First-principles data

[rev-vdW-DF2] beta-SnSe in Cmcm, -0.8% uniaxial strain along [001]: first-shell Sn bond distance (max.) = 3.019 Å, ⟨ε_⊥⟩ = 0.228 %